First-principles data

TaNb$_{5}$ intermetallic (#65) / DFT (r2SCAN) / interband part of Im ε(ω) at a photon energy of 3 eV: 19 / interband part of Im ε(ω) at a photon energy of 5 eV: 24
ZrPdIn intermetallic (#194) / DFT (r2SCAN) / interband part of Im ε(ω) at a photon energy of 3 eV: 11 / interband part of Im ε(ω) at a photon energy of 5 eV: 8.3
SrRhPdGa$_{2}$ intermetallic (#129) / DFT (r2SCAN) / interband part of Im ε(ω) at a photon energy of 0.5 eV: 92 / interband part of Im ε(ω) at a photon energy of 0.75 eV: 47 / interband part of Im ε(ω) at a photon energy of 1 eV: 37 / interband part of Im ε(ω) at a photon energy of 1.25 eV: 26 / interband part of Im ε(ω) at a photon energy of 1.5 eV: 20 / interband part of Im ε(ω) at a photon energy of 2 eV: 12
mercury cadmium oxide HgCd$_{4}$O$_{5}$ (#87) / DFT (r2SCAN) / interband part of Im ε(ω) at a photon energy of 0.5 eV: 0.98 / interband part of Im ε(ω) at a photon energy of 0.75 eV: 0.19 / interband part of Im ε(ω) at a photon energy of 1 eV: 0.07 / interband part of Im ε(ω) at a photon energy of 1.25 eV: 0.06 / interband part of Im ε(ω) at a photon energy of 1.5 eV: 0.38 / interband part of Im ε(ω) at a photon energy of 2 eV: 2.8
Ti5RhGa6 (Immm) / DFT (r2SCAN) / interband part of Im ε(ω) at a photon energy of 0.5 eV: 72 / interband part of Im ε(ω) at a photon energy of 0.75 eV: 48 / interband part of Im ε(ω) at a photon energy of 1 eV: 43 / interband part of Im ε(ω) at a photon energy of 1.25 eV: 28 / interband part of Im ε(ω) at a photon energy of 1.5 eV: 27 / interband part of Im ε(ω) at a photon energy of 2 eV: 19
LaIrInGa$_{4}$ intermetallic (#123) / DFT (r2SCAN) / interband part of Im ε(ω) at a photon energy of 3 eV: 17 / interband part of Im ε(ω) at a photon energy of 5 eV: 9.6
ZrNbGeC (#164) / DFT (r2SCAN) / interband part of Im ε(ω) at a photon energy of 0.5 eV: 56 / interband part of Im ε(ω) at a photon energy of 0.75 eV: 43 / interband part of Im ε(ω) at a photon energy of 1 eV: 37 / interband part of Im ε(ω) at a photon energy of 1.25 eV: 22 / interband part of Im ε(ω) at a photon energy of 1.5 eV: 21 / interband part of Im ε(ω) at a photon energy of 2 eV: 20
Ti$_{2}$Ta$_{4}$W intermetallic (#2) / DFT (r2SCAN) / interband part of Im ε(ω) at a photon energy of 3 eV: 15 / interband part of Im ε(ω) at a photon energy of 5 eV: 17
MgRuSn intermetallic (#107) / DFT (r2SCAN) / interband part of Im ε(ω) at a photon energy of 3 eV: 17 / interband part of Im ε(ω) at a photon energy of 5 eV: 12
SrCa$_{3}$Pd intermetallic (#31) / r2SCAN+rVV10 / interband part of Im ε(ω) at a photon energy of 3 eV: 1.9 / interband part of Im ε(ω) at a photon energy of 5 eV: 2.5
CoAl$_{3}$ intermetallic (#136) / DFT (r2SCAN) / interband part of Im ε(ω) at a photon energy of 0.5 eV: 34 / interband part of Im ε(ω) at a photon energy of 0.75 eV: 43 / interband part of Im ε(ω) at a photon energy of 1 eV: 31 / interband part of Im ε(ω) at a photon energy of 1.25 eV: 25 / interband part of Im ε(ω) at a photon energy of 1.5 eV: 20 / interband part of Im ε(ω) at a photon energy of 2 eV: 17
YSnBi intermetallic (#63) / r2SCAN+rVV10 / interband part of Im ε(ω) at a photon energy of 3 eV: 15 / interband part of Im ε(ω) at a photon energy of 5 eV: 7.3
thorium iridium silicide ThIr$_{2}$Si$_{2}$ (#129) / DFT (r2SCAN) / interband part of Im ε(ω) at a photon energy of 3 eV: 15 / interband part of Im ε(ω) at a photon energy of 5 eV: 10
sodium zinc fluoride Na$_{2}$ZnF$_{5}$ (#71) / DFT (r2SCAN) / interband part of Im ε(ω) at a photon energy of 0.5 eV: 0.37 / interband part of Im ε(ω) at a photon energy of 0.75 eV: 0.28 / interband part of Im ε(ω) at a photon energy of 1 eV: 3.3 / interband part of Im ε(ω) at a photon energy of 1.25 eV: 3.0 / interband part of Im ε(ω) at a photon energy of 1.5 eV: 1.2 / interband part of Im ε(ω) at a photon energy of 2 eV: 0.88
ScAlGe (Cmcm) / DFT (r2SCAN) / interband part of Im ε(ω) at a photon energy of 0.5 eV: 20 / interband part of Im ε(ω) at a photon energy of 0.75 eV: 25 / interband part of Im ε(ω) at a photon energy of 1 eV: 31 / interband part of Im ε(ω) at a photon energy of 1.25 eV: 27 / interband part of Im ε(ω) at a photon energy of 1.5 eV: 26 / interband part of Im ε(ω) at a photon energy of 2 eV: 22
hafnium platinum phosphide Hf$_{2}$PtP$_{2}$ (#194) / DFT (r2SCAN) / interband part of Im ε(ω) at a photon energy of 3 eV: 15 / interband part of Im ε(ω) at a photon energy of 5 eV: 8.9
strontium platinum silver arsenide Sr$_{2}$Pt$_{4}$AgAs$_{3}$ (#115) / DFT (r2SCAN) / interband part of Im ε(ω) at a photon energy of 3 eV: 12 / interband part of Im ε(ω) at a photon energy of 5 eV: 5.8
Mg8Rh2Pd (C2/m) / DFT (r2SCAN) / interband part of Im ε(ω) at a photon energy of 3 eV: 11 / interband part of Im ε(ω) at a photon energy of 5 eV: 3.9
YScCu$_{10}$ intermetallic (#47) / DFT (r2SCAN) / interband part of Im ε(ω) at a photon energy of 0.5 eV: 89 / interband part of Im ε(ω) at a photon energy of 0.75 eV: 63 / interband part of Im ε(ω) at a photon energy of 1 eV: 30 / interband part of Im ε(ω) at a photon energy of 1.25 eV: 17 / interband part of Im ε(ω) at a photon energy of 1.5 eV: 12 / interband part of Im ε(ω) at a photon energy of 2 eV: 11
MgCu$_{4}$ZnAl$_{2}$ intermetallic (#123) / DFT (r2SCAN) / interband part of Im ε(ω) at a photon energy of 3 eV: 19 / interband part of Im ε(ω) at a photon energy of 5 eV: 5.4
Mg$_{3}$Ni$_{4}$Al intermetallic (#123) / DFT (r2SCAN) / interband part of Im ε(ω) at a photon energy of 3 eV: 9.2 / interband part of Im ε(ω) at a photon energy of 5 eV: 5.2
ScHfGa$_{2}$ intermetallic (#38) / DFT (r2SCAN) / interband part of Im ε(ω) at a photon energy of 0.5 eV: 50 / interband part of Im ε(ω) at a photon energy of 0.75 eV: 34 / interband part of Im ε(ω) at a photon energy of 1 eV: 25 / interband part of Im ε(ω) at a photon energy of 1.25 eV: 18 / interband part of Im ε(ω) at a photon energy of 1.5 eV: 17 / interband part of Im ε(ω) at a photon energy of 2 eV: 14
BaPdInSn$_{2}$ intermetallic (#107) / DFT (r2SCAN) / interband part of Im ε(ω) at a photon energy of 3 eV: 12 / interband part of Im ε(ω) at a photon energy of 5 eV: 5.7
YHf$_{5}$ intermetallic (#189) / DFT (r2SCAN) / interband part of Im ε(ω) at a photon energy of 3 eV: 17 / interband part of Im ε(ω) at a photon energy of 5 eV: 5.9
Ru$_{3}$CuAl$_{4}$ intermetallic (#47) / DFT (r2SCAN) / interband part of Im ε(ω) at a photon energy of 3 eV: 9.8 / interband part of Im ε(ω) at a photon energy of 5 eV: 7.6
Sr$_{2}$PtGa$_{3}$ intermetallic (#187) / DFT (r2SCAN) / interband part of Im ε(ω) at a photon energy of 3 eV: 6.1 / interband part of Im ε(ω) at a photon energy of 5 eV: 5.7
In$_{12}$GeBi$_{3}$ (#123) / DFT (r2SCAN) / interband part of Im ε(ω) at a photon energy of 0.5 eV: 140 / interband part of Im ε(ω) at a photon energy of 0.75 eV: 84 / interband part of Im ε(ω) at a photon energy of 1 eV: 67 / interband part of Im ε(ω) at a photon energy of 1.25 eV: 48 / interband part of Im ε(ω) at a photon energy of 1.5 eV: 36 / interband part of Im ε(ω) at a photon energy of 2 eV: 22
ZrCuGa intermetallic (#44) / DFT (r2SCAN) / interband part of Im ε(ω) at a photon energy of 0.5 eV: 41 / interband part of Im ε(ω) at a photon energy of 0.75 eV: 36 / interband part of Im ε(ω) at a photon energy of 1 eV: 27 / interband part of Im ε(ω) at a photon energy of 1.25 eV: 20 / interband part of Im ε(ω) at a photon energy of 1.5 eV: 18 / interband part of Im ε(ω) at a photon energy of 2 eV: 15
La$_{4}$Pd$_{12}$Zn intermetallic (#229) / DFT (r2SCAN) / interband part of Im ε(ω) at a photon energy of 3 eV: 17 / interband part of Im ε(ω) at a photon energy of 5 eV: 9.8
HfIrGa intermetallic (#62) / DFT (r2SCAN) / interband part of Im ε(ω) at a photon energy of 0.5 eV: 47 / interband part of Im ε(ω) at a photon energy of 0.75 eV: 41 / interband part of Im ε(ω) at a photon energy of 1 eV: 38 / interband part of Im ε(ω) at a photon energy of 1.25 eV: 33 / interband part of Im ε(ω) at a photon energy of 1.5 eV: 23 / interband part of Im ε(ω) at a photon energy of 2 eV: 16
copper zinc silicide Cu$_{12}$Zn$_{3}$Si (#123) / DFT (r2SCAN) / interband part of Im ε(ω) at a photon energy of 0.5 eV: 93 / interband part of Im ε(ω) at a photon energy of 0.75 eV: 35 / interband part of Im ε(ω) at a photon energy of 1 eV: 13 / interband part of Im ε(ω) at a photon energy of 1.25 eV: 11 / interband part of Im ε(ω) at a photon energy of 1.5 eV: 7.2 / interband part of Im ε(ω) at a photon energy of 2 eV: 5.3
Sc2PdCu (Fm-3m) / DFT (r2SCAN) / interband part of Im ε(ω) at a photon energy of 3 eV: 6.0 / interband part of Im ε(ω) at a photon energy of 5 eV: 9.9